Calculated properties

r2SCAN+rVV10 run on unsupported 6-cation-layer HfO2 (001) slab cleaved from the antipolar Pbca phase, Miller indices referred to the 10.0 × 5.2 × 5.0 Å cell, unpassivated, 1 La_Hf + 1 H_i per 52 Å² surface cell, dopants in the outermost cation layer (remark: not checked against measurements) finished: E_sol (from H2O and hexagonal La2O3, releasing m-HfO2) = -2.399 eV per La, ΔE_vac(doped) − ΔE_vac(undoped) with ΔE_vac taken as dopant-side face minus far face = -1.39 eV